fluorinated monoclinic HfO2(-111), with 18.3 F per nm², surface Hf atom (bonded to 3 O and 4 F, and to O of the adsorbate; 2.2 Å below the adsorbate-free surface's top heavy atom) beside intact adsorbed Mo(CO)6, coverage 0.76 per nm² by PBEsol ΔSCF on r²SCAN+rVV10 geometries (remark: its lab check passed, but had no case like this; the surface is metastable, as it has a lower form; its calibration, in a metal, may not carry over; a bond of the surface opens; less sure, as electrons probably drifted into a level that the hole pulls down; less sure for a transition metal in a compound) => Hf 4f7/2 BE (vs. E_vac of the adsorbate-free surface, one-point calibration to experiment) 24.22 eV
Ru(0001) surface with a 1/4 ML p(2×2) oxygen adlayer in hcp hollow sites, Hf atom (bonded to 3 N and 5 C, and to O of the surface) of intact adsorbed HfCp(NMe2)3, surface coverage 0.99 nm⁻² by RPBE ΔSCF on r²SCAN+rVV10 geometries (remark: its lab check passed, but had no case like this; its calibration, in a metal, may not carry over; less sure for a transition metal in a compound) => binding energy E_b of the hafnium 4f7/2 level with respect to the Fermi energy after calibration to one experimental line 15.58 eV
α-cristobalite SiO2(101) slab with single (Q3) silanols at a coverage of 4.9 nm⁻², Hf atom (in C7H13HfN2; bonded to 2 N and 5 C, and to O of the surface) of the adsorbed product of the step O-Hf(C5H5)(NMe2)2* + NH3 → O-Hf(C5H5)(NH2)(NMe2)* + HNMe2 (earlier: HfCp(NMe2)3 binds at O-H and loses NMe2 as HNMe2), surface coverage 0.61 nm⁻² by HSE06 ΔSCF on r²SCAN+rVV10 geometries (remark: its lab check passed, but had no case like this; its calibration, in a metal, may not carry over; the product may have lower forms; less sure for a transition metal in a compound) => Hf 4f7/2 BE (vs. E_vac of the adsorbate-free surface, one-point calibration to experiment) 21.66 eV
(100)-oriented Si0.5Ge0.5 in the 2×1 dimer reconstruction with one chemisorbed H at every dimer atom, Hf atom (in C6H18HfN3; bonded to 3 N, and to Si of the surface) of the adsorbed product of the step Si-H* + Hf(NMe2)4 → Si-Hf(NMe2)3* + HNMe2, surface coverage 0.82 nm⁻² by r²SCAN ΔSCF on r²SCAN+rVV10 geometries (remark: its lab check passed, but had no case like this; one random arrangement of the alloy; its calibration, in a metal, may not carry over; the product may have lower forms; less sure for a transition metal in a compound) => Hf 4f7/2 BE (vs. E_vac of the adsorbate-free surface, one-point calibration to experiment) 20.02 eV